{"formula": "TaSe2I2", "sg": "P-1, no. 2", "xc": "HSE06+D3", "formation enthalpy [eV atom⁻¹]": -0.59}
{"formula": "C49 TiSi2", "sg": "Cmcm, no. 63", "xc": "DFT-r2SCAN", "formation enthalpy [eV atom⁻¹]": -0.55, "expt.": "TiSi2 (Fddd): formation enthalpy = -42.9 kcal/mol (298 K)"}
{"formula": "CdPb2O3", "sg": "P-3, no. 147", "xc": "r2SCAN+rVV10", "formation enthalpy [eV atom⁻¹]": -1.15}
{"formula": "RaWS4", "sg": "I-4", "xc": "r2SCAN+rVV10", "formation enthalpy [eV atom⁻¹]": -1.25}
{"formula": "Pd2RhHf", "sg": "P4/mmm, no. 123", "xc": "DFT-r2SCAN", "formation enthalpy [eV atom⁻¹]": -0.82}
{"formula": "Cd3(PO4)2", "sg": "R-3m", "xc": "DFT-r2SCAN", "formation enthalpy [eV atom⁻¹]": -1.97}
{"formula": "RuTcScSb", "sg": "F-43m, no. 216", "xc": "DFT-r2SCAN", "formation enthalpy [eV atom⁻¹]": -0.42}
{"formula": "BiRhNiTe", "sg": "P3m1, no. 156", "xc": "DFT-r2SCAN", "formation enthalpy [eV atom⁻¹]": -0.17}
{"formula": "Zr2Bi2S7", "sg": "R-3m, no. 166", "xc": "r2SCAN+rVV10", "formation enthalpy [eV atom⁻¹]": -1.13}
{"formula": "half-Heusler PtMgSb", "sg": "F-43m, no. 216", "xc": "DFT-r2SCAN", "formation enthalpy [eV atom⁻¹]": -0.79}
{"formula": "C15 Ru2La", "sg": "Fd-3m, no. 227", "xc": "DFT-PBEsol", "formation enthalpy [eV atom⁻¹]": -0.06}
{"formula": "orthorhombic BaF2", "xc": "DFT-r2SCAN", "formation enthalpy [eV atom⁻¹]": -4.16, "expt.": "BaF2 (Fm-3m): formation enthalpy = -1208 kJ/mol (298 K)"}
{"formula": "LaLi7P2", "sg": "R-3m, no. 166", "xc": "DFT-r2SCAN", "formation enthalpy [eV atom⁻¹]": -0.66}
{"formula": "Mg2Sc", "sg": "Cmcm, no. 63", "xc": "DFT-r2SCAN", "formation enthalpy [eV atom⁻¹]": 0.04}
{"formula": "Pt2IrBa2", "sg": "Cmce, no. 64", "xc": "DFT-r2SCAN", "formation enthalpy [eV atom⁻¹]": -0.65}
{"formula": "Nb2YN4", "sg": "C2/m, no. 12", "xc": "DFT-r2SCAN", "formation enthalpy [eV atom⁻¹]": -1.36}
{"formula": "ReNi2P3", "sg": "P-6m2", "xc": "DFT-r2SCAN", "formation enthalpy [eV atom⁻¹]": -0.37}
{"formula": "MnCoBa2O6", "sg": "C2/m, no. 12", "xc": "r2SCAN+U", "formation enthalpy [eV atom⁻¹]": -2.25}
{"formula": "ZrGaS2", "sg": "R-3m, no. 166", "xc": "r2SCAN+rVV10", "formation enthalpy [eV atom⁻¹]": -1.16}